Computed values

When Rh adatom on the Si-terminated (011) facet of RhSi in the MnP structure type, with lattice parameters b < a < c and 7.6 Cl atoms per nm² preadsorbed (1.58 nm² surface supercell) is calculated with rev-vdW-DF2 (remark: the surface itself rearranges), the shortest interfacial Rh–Si bond, adsorbate Rh to surface Si is 2.26 angstrom and the shortest adsorbate-surface Rh-Rh bond length is 2.64 angstrom.

When yttrium substituting for tungsten next to one hydrogen adatom in free-standing monolayer 2H-WS2 is calculated with rev-vdW-DF2, the favoured charge state q for E_F in the middle of the gap is -1 e.

We ran DFT-r2SCAN on cleavage through a sheet of Bi on Cu sites in the (111) plane of Cu in Fm-3m, cubic (Bi on the relaxed fracture surface, cleaved across a 2.06 Å interplanar gap, 18.09 Bi atoms/nm² in the plane (1 per primitive planar cell), neutral supercell) and found that its work function φ (of the face with Bi) is 3.36 eV.

We ran r2SCAN molecular dynamics on the recoil ejection of Hf from the surface of surface of amorphous HfO2, initially bare, with 2.5 HCl per nm² added (kick along the outward normal to Hf, 5 Hf-O and 2 Hf-Cl bonds to the surface, 1.56 Å below the highest atom, 1.19 nm² cell at 0 K) (remark: not checked against measurements; may be off, as the trajectory didn't conserve energy well; it passes close to another atom; a learned potential made the glass) and found that its recoil ejection threshold for Hf leaving as HfClO(OH) is 18.6 eV.

We ran RPBE ΔSCF on r2SCAN+rVV10 geometries on a surface Ti atom (bonded to 8 Si, and to Cl of the adsorbate; 0.1 Å above the adsorbate-free surface's top heavy atom; one of 2 alike) beside reacted SiCl2 (split into Si (on Si and Ti) and 2 × Cl (on Ti)) on bare (001) surface of C54-TiSi2 (adsorbed at a surface density of 0.64 × 10¹⁴ per cm²) (remark: its lab check passed, but had no case like this; the thin slab distorts; the surface is metastable, as it has a lower form; other products may be lower) and found that its titanium 2p3/2 core-electron binding energy shift (ΔCEBE) from the same level in the substrate is 0.81 eV.

When a substitutional Ga dopant next to O at an interstitial site (Ga_Ge–O_i) in Ge (experimental cell, Q = -1, pseudo-Cs symmetry (strictly C1)) is calculated with DFT-PBEsol, the mean O–Ge distance over 2 neighbors of the defect O atom in a 64-site cell with one k-point is 1.795 angstrom.

We ran harmonic transition-state theory on r2SCAN+rVV10//rev-vdW-DF2 on Si3H8* scission to SiH3SiHSiH3* + H* over Ni-terminated δ-phase Ni2Si (100) (lattice axes b < a < c) carrying 2.9 preadsorbed PF3 per nm² (1.05 nm² surface supercell) (remark: the same calculation in rev-vdW-DF2 missed its lab check on clean surfaces' barriers; the layer rearranges into a higher form than its reference, and a lower one may exist; an adsorbate has partly split; it may split as it lands) and found that its log10 of the forward rate coefficient in s⁻¹ at 200 °C is 12.7, its log10 of the forward rate coefficient in s⁻¹ at 300 °C is 12.8 and its log10 of the forward rate coefficient in s⁻¹ at 400 °C is 12.9.

We ran LAK with a full core hole on r2SCAN geometries on an O atom (neighbours Ga at 1.86 Å (which has 4 O), Ga at 1.90 Å (4 O), Ga at 2.03 Å (5 O); 2.52 Å from the defect) at an O vacancy (charge +2; the missing O was bonded to 1 In and 2 Ga; nearest metals Ga at 2.6 Å, In at 2.6 Å, Ga at 2.8 Å, Ga at 3.0 Å and Ga at 3.2 Å) in amorphous phase of In-Ga-Zn-O with 1:4:1 cation stoichiometry (convolved with a 1 eV broadening function, energies calibrated on the observed peak of ZnO) (remark: not checked against measurements; a learned potential made the glass) and found that its σ_peak (O K-edge absorption, 1st of 2 peaks) is 1.08 Mb and its absolute height of the 2nd of 2 peaks in the oxygen K-edge absorption spectrum is 0.80 Mb.

We ran PBEsol at r2SCAN's lattice on an O-for-P substitution next to H at an interstitial site (O_P–H_i) in InP (Cs-symmetric defect, net charge +2) (remark: the structure may be metastable in r2SCAN) and found that its bond length r(O–H) at the defect centre (64-site cell, one-point Brillouin-zone sampling) is 0.987 angstrom.

When acetylacetone (enol) adsorbed on GaAs(110), with one OH on each top Ga and one H on each top As (non-dissociative adsorption, θ = 0.74 nm⁻²) is calculated with rev-vdW-DF2//r2SCAN+rVV10 (remark: not checked against measurements; the surface is metastable, as it has a lower form), the energy of adsorption, negative when adsorption is favorable is -0.75 eV.

We ran DFT-HSE06 on P on Si's site next to S on C's site in 4H-SiC in P63mc (in its lowest form at each charge) (remark: the pair may not be bound; not checked against measurements) and found that its thermodynamic transition level ε(+2/+1) relative to the valence band maximum at a hydrostatic volumetric strain of -1.5% is 1.363 eV, its thermodynamic transition level ε(+2/+1) relative to the valence band maximum at a hydrostatic volumetric strain of +1.5% is 1.324 eV, its (+2/+1) charge transition level above the VBM at -2% biaxial strain in the (001) plane is 1.321 eV, its (+2/+1) charge transition level above the VBM at +2% biaxial strain in the (001) plane is 1.182 eV, its defect level E(+2/+1) − E_v in the most stable orientation, uniaxially stressed along [100] to -1% strain is 1.269 eV and its defect level E(+2/+1) − E_v in the most stable orientation, uniaxially stressed along [100] to +1% strain is 1.285 eV.

When a Re-for-Zn substitution (Re_Zn) in ZnO (global-minimum configuration found for each charge state) is calculated with DD-r2SCAN (remark: not checked against measurements), the relaxation volume ΔV_rel of the +3 charge state, Fermi energy at the valence band edge is 17.2 Å3, the relaxation volume for q = +3, E_F at the CBM is 24.6 Å3, the change in formation energy per unit tensile biaxial strain in the (001) plane for charge state +3 with the Fermi level at the valence band maximum is -270 meV/% and the formation energy strain slope, uniaxial tension ∥ [100], q = +3, E_F − E_VBM = 0 is -74 meV/%.